We ran hybrid DFT (HSE06) on SrZrPt2 in P4/mmm and found that its elastic constant C33 is 161.0 GPa, its elastic constant C44 is 28.19 GPa, its Poisson's ratio (Hill average) is 0.310, its longitudinal speed of sound in a polycrystal is 3.665 km/s, its transverse speed of sound in a polycrystal is 1.922 km/s and its elastic Debye temperature is 229.0 K.

We ran DFT (PBEsol) on rhombohedral InCrBi2O6 in R3 and found that its elastic constant C33 is 138.9 GPa, its elastic constant C44 is 52.62 GPa, its largest spin moment on one atom is 2.470 μB, its Poisson's ratio (Hill average) is 0.328, its longitudinal speed of sound in a polycrystal is 4.610 km/s and its transverse speed of sound in a polycrystal is 2.335 km/s.

We ran DFT (PBEsol) on rhombohedral Ge3Pb3C2 in R3m and found that its elastic constant C33 is 125.2 GPa, its elastic constant C44 is 6.79 GPa and its Poisson's ratio (Hill average) is 0.353.

When tetragonal GaAgBa in P4/nmm is calculated with DFT (PBEsol), the elastic constant C33 is 25.20 GPa, the elastic constant C44 is 11.81 GPa, the Drude plasma energy (mean over directions) is 3.758 eV, the Drude plasma energy (in the basal plane) is 4.407 eV, the Drude plasma energy (along c) is 1.880 eV and the resistivity times mean free path, ρλ (mean over directions) is 16.50 10⁻¹⁶ Ω m².

We ran DFT (PBEsol) on hexagonal GaV4ZnC2 in P-6m2 and found that its elastic constant C33 is 306.8 GPa, its elastic constant C44 is 126.2 GPa, its Poisson's ratio (Hill average) is 0.220, its longitudinal speed of sound in a polycrystal is 7.344 km/s, its transverse speed of sound in a polycrystal is 4.401 km/s and its elastic Debye temperature is 640.1 K.

When rhombohedral Ba2AsI in R-3m is calculated with SG4, the elastic constant C33 is 36.04 GPa, the elastic constant C44 is 16.75 GPa, the Poisson's ratio (Hill average) is 0.269, the longitudinal speed of sound in a polycrystal is 3.016 km/s, the transverse speed of sound in a polycrystal is 1.696 km/s and the elastic Debye temperature is 164.0 K.

We ran HSE06+D3(BJ) on trigonal SnInTe3 in P-31m and found that its elastic constant C33 is 40.95 GPa, its elastic constant C44 is 7.47 GPa and its Poisson's ratio (Hill average) is 0.310.

We ran rVV10 on rhombohedral NbBiSn2O6 in R3 and found that its elastic constant C33 is 24.72 GPa, its elastic constant C44 is 12.62 GPa and its Poisson's ratio (Hill average) is 0.285.